SnHg3Se4 [I-42m], Au-on-Hg substitution (AuHg) (site 2 of 2), substituted fraction x = 1/12 by r²SCAN+D3(BJ)-ATM => ΔE_sub 0.5 eV
TaWMo3 [I4mm], Nb-on-W substitution (NbW), substituted fraction x = 1/5 by PBEsol => ΔE_sub -0.3 eV
AuGa5Te8 [C2], I substituting for Te (site 2 of 4), 1 in 16 by r2SCAN (remark: doubtful) => ΔE_sub 0.3 eV
HfTa2Cr8Al [P3m1], Nb-on-Ta substitution (NbTa) (next to 12 Cr, 3 Hf and 1 Ta), substituted fraction x = 1/6 by PET-OMat-S (machine-learned potential) => ΔE_sub 0.2 eV
BaVO3Cl [Pnma], N-on-O substitution (N_O) (2-fold site), substituted fraction x = 1/24 by HSE06 => ΔE_sub 5.1 eV
rock-salt tin monotelluride [Fm-3m], S-on-Te substitution (STe), substituted fraction x = 1/16 by SCAN+rVV10 (remark: doubtful: it includes the strain energy of another functional's geometry) => ΔE_sub -0.3 eV
Bi2SbSe3 [P-3m1], As-on-Bi substitution (AsBi) (site 2 of 2), substituted fraction x = 1/12 by BEEF-vdW => ΔE_sub 0.8 eV
TcCl3 [R-3m], Fe substituting for Tc, 1 in 6 by HSE06+D3(BJ) (remark: doubtful: it includes the strain energy of another functional's geometry) => ΔE_sub -0.1 eV
MgY3O [C2/m], C-on-O substitution (CO), substituted fraction x = 1/7 by PBEsol => ΔE_sub 4.9 eV
In4Ga4SSe7 [Cm], Cd-on-Ga substitution (CdGa) (site 1 of 4), substituted fraction x = 1/8 by MACE-MPA-0+D3(BJ) (machine-learned potential) => ΔE_sub 0.7 eV
Bi2O2ClBr [P4mm], Hf-on-Bi substitution (HfBi) (site 2 of 2), substituted fraction x = 1/8 by PET-OMat-S+D3(BJ) (machine-learned potential) => ΔE_sub -3.7 eV
Hf2Ir [Fd-3m], Nb-on-Hf substitution (NbHf) (6-fold site), substituted fraction x = 1/16 by r²SCAN+SOC (remark: doubtful: it includes the strain energy of another functional's geometry) => ΔE_sub 0.7 eV
C15 TaV2 [Fd-3m], Ti-on-vanadium substitution (Ti_V), substituted fraction x = 1/16 by PET-OMat-S (machine-learned potential) => ΔE_sub 0.5 eV
YRh4Ga6 [P-6m2], Fe-on-Rh substitution (FeRh) (10-fold site), substituted fraction x = 1/12 by r2SCAN => ΔE_sub 2.4 eV
MgZn3Se3Te [P3m1], Bi substituting for Te, 1 in 4 by r²SCAN+D4 (remark: doubtful: it includes the strain energy of another functional's geometry) => ΔE_sub 2.0 eV
Heusler TiPd2Al [Fm-3m], Mo substituting for Ti, 1 in 8 by r²SCAN+D3(BJ)-ATM+SOC => ΔE_sub 2.4 eV
ScMn6Ge6 [P6/mmm], Si substituting for Ge (site 3 of 3), 1 in 18 by PBEsol => ΔE_sub -0.2 eV
CdSe (cadmium selenide) [Fm-3m], Si-on-Se substitution (SiSe), substituted fraction x = 1/16 by TM (remark: doubtful: it includes the strain energy of another functional's geometry) => ΔE_sub 3.5 eV
BaMgPdZn [R3m], Cd-on-Mg substitution (CdMg), substituted fraction x = 1/8 by HSE06 (remark: doubtful: it includes the strain energy of another functional's geometry) => ΔE_sub 0.0 eV
Ba2LaRuO6 [R-3], C substituting for O, 1 in 18 by PBEsol (remark: not the ground state) => ΔE_sub 5.6 eV
C15 TaCo2 [Fd-3m], Rh substituting for Co, 1 in 16 by HSE06 (remark: doubtful: the cell isn't fully relaxed) => ΔE_sub -1.6 eV
BeHgS2 [P-4m2], Ga substituting for Be, 1 in 8 by r2SCAN => ΔE_sub 1.7 eV
Mg3La4Y [P4/mmm], Lu-on-Y substitution (LuY), substituted fraction x = 1/4 by PET-MAD-S 1.6 (machine-learned potential) (remark: doubtful: it relaxed to a cell whose proportions differ from the given one's by over 8%) => ΔE_sub 0.0 eV
MgScZnIn [F-43m], Au-on-Mg substitution (AuMg), substituted fraction x = 1/8 by MS0 (remark: doubtful: it includes the strain energy of another functional's geometry) => ΔE_sub -0.2 eV